single tantalum adatom at an A-type step, with its square microfacet, on Pt(111) | PBEsol (remark: the same calculation in r2SCAN+rVV10 missed its lab check on metal adatoms; one such structure, met by chance) | adsorption energy from the isolated gas-phase atom, surface-incorporated or rearranged configuration: -10.925 eV